First-principles data

PET-OMAD-S (machine-learned potential) gives Ga2Al3N4P (I-4m2) a C44 of 111.5 GPa, a Poisson's ratio from the Hill-averaged bulk and shear moduli of 0.290, an empirically estimated Vickers hardness of 11.79 GPa, a vL (polycrystal) of 7.950 km s⁻¹, a vt (polycrystal) of 4.323 km s⁻¹ and a θD^el of 623.4 K.